At the r2SCAN level, scandium monogermanide(010) surface (space group Cmcm, orthorhombic) shows a surface energy of 1.1 J/m².
According to HSE06, Ba2 Mo1 O4 (space group I4/mmm, tetragonal) has a magnetic moment of 0.0 μB per atom.
At the r2SCAN+rVV10 level, SrIn2O4 (space group Pnma) shows a formation energy of -2.3 eV per atom.
At the r2SCAN level, Be2Sn2As3P (space group C2) shows a volume of 22 Å³ per atom.
According to r2SCANh, Ge7 O32 Sn1 Sr16 (space group P1, triclinic) has a calculated band gap of 5.0 eV.
At the a fit to the RPA's screening (on r2SCAN's bands) level, stannic bromide (space group P21/c, monoclinic) shows an inverse range of the screening of 1.16 Å⁻¹.
At the r2SCAN+rVV10 level, Mo1 O12 Te3 Y2 (space group Pnma, orthorhombic) shows a bulk modulus of 66 GPa.
According to HSE06, Hf1 S6 Zr1 (space group Pm, monoclinic) has a calculated band gap of 2.0 eV.
According to r2SCAN, the (20-21) surface of LaTaSi3 (space group P63/mmc) has a work function of 3.8 eV.
At the HSE06 level, Zr3GeO8 (space group I-42m) shows an electronic permittivity of 4.49, a lowest optical vibration at Γ of 129 cm⁻¹ and a highest vibration at Γ, with the longitudinal shift of 812 cm⁻¹.
At the HSE06 level, Ge1 O8 Ti1 Zr2 (space group P2, monoclinic) shows a calculated least direct gap of 4.42 eV.
According to B3LYP, Cu8 Mo1 S12 Sn3 (space group P1, triclinic) has a volume of 21 Å³ per atom.
At the r2SCAN level, the (110) surface of Pd4ZnIn3 (space group P4/mmm) (remark: on (110), with the saddle 0.04 eV below the gas) shows a barrier to splitting gaseous H2S in r2SCAN of 0.00 eV.
According to r2SCAN, Mg2 O12 Zr5(2-10) surface (space group P1, triclinic) has a surface energy of 1.1 J/m².
At the the study of a defect (r2SCAN, against HSE06's band edges) level, a La-on-Ti substitution (LaTi) in Ruddlesden-Popper distrontium titanate shows a defect's formation energy in mid-gap, under the growth that favours it of 3.86 eV and a defect's formation energy in mid-gap on its cheapest site, under the growth that favours it of 3.86 eV.
According to r2SCAN+rVV10, barium disulfide (space group I4/mcm, tetragonal) has a shear modulus of 22 GPa and a Young's modulus of 57 GPa.
According to r2SCAN, In1 Ir4 Sc3 (space group R-3m, rhombohedral) has a bulk modulus of 187 GPa.
According to r2SCAN, O6 Sn3 W1 (space group C2/c, monoclinic) has a volume of 19 Å³ per atom.
According to r2SCAN, Ir1 Ru3 (space group P63/mmc, hexagonal) has a bulk modulus of 353 GPa.
According to HSE06, As1 Cu1 Ge1 S1 (space group Pmn21, orthorhombic) has a volume of 20 Å³ per atom.
At the a fit to the RPA's screening (on r2SCAN's bands) level, Ag1 Ga1 Te3 Zn1 (space group Cm, monoclinic) shows an inverse range of the screening of 1.16 Å⁻¹.
At the derived from HSE06, and from the study of self-trapping (r2SCAN, with the carrier's self-interaction removed), with any spin-orbit correction level, Bi1 La3 O6 (space group I213, cubic) shows a calculated band gap, with any spin-orbit shift, less the depth of the self-trapped electron's level of 1.20 eV.
According to r2SCAN, NaTaN2 (space group P2/c) has a density of 8.06 g/cm³, an energy above competing phases of -167 meV/atom and a cohesive energy of 5.77 eV/atom.
At the derived from a search for surface states (r2SCAN) level, O7 Pb3 Ti2 (space group I4/mmm, tetragonal) shows a share of the crystal's semilocal gap that the face keeps of 100 %.